First-principles data

Formula; Space group; Functional; Remark; Energy of mixing from Pb3STe2 and Pb3SSe2 in the P-3m1 structure [meV/atom]
Pb6S2TeSe3; Cm; r²SCAN+rVV10; doubtful: it includes the strain energy of another functional's geometry; 6.762